DFT results

[band alignment in G0W0 (on r2SCAN's bands)] barium orthotellurate (R3̄), (011̄2) surface (remark: about 1.0 eV less on a face of like energy): G0W0 ionization potential of the most stable surface = 5.43 eV, G0W0 electron affinity = 0.36 eV
[r2SCAN+rVV10] NaLi₂Ti₂Ga₃ (P4/nmm), (001) surface: surface energy γ = 0.2 J m-2
[r2SCAN meta-GGA] Zr₂AgH₃ (P4/mmm): ΔE_f = -0.5 eV per atom
[r2SCAN+rVV10] Ni₂Mn₂Th₅N₉ (Immm), (017) surface: WF = 3.4 eV
[HSE06 hybrid DFT] K₃AgMg₄(AsO₄)₂(PO₄)₂·4H₂O (P1): ΔE_f = -1.9 eV per atom
[r2SCAN meta-GGA] Ni₄Al₇Se₂ (R3̄m): volume per atom = 16 Å^3/atom
[r2SCAN+rVV10] MoSe2 (P31m): hydrogenic acceptor binding energy = 64.6 meV, effective acceptor Bohr radius a_A = 5.6 angstrom, donor level depth E_C − E_D (hydrogenic model) = 62.0 meV, a_B* of a hydrogen-like donor = 5.6 angstrom, effective static dielectric constant seen by a point charge = 20.5
[r2SCAN meta-GGA] Zr₃AlGe₂Si₃ (Fdd2): magnetization M = 0.0 μB/atom
[r2SCAN+rVV10] RaPb2TeSe2 (Cmcm), (010) surface: ionization potential (IP) = 4.2 eV
[r2SCAN+U] K₂BaV₂(PO₄)₄ (C2/m): shear modulus = 32 GPa, elastic modulus = 80 GPa
[r2SCAN meta-GGA] SmNiGa4 (Cmcm): shear modulus = 52 GPa, elastic modulus = 132 GPa
[r2SCAN meta-GGA] CdMnSn₂O₇ (Cmcm): magnetization M = 0.0 μB/atom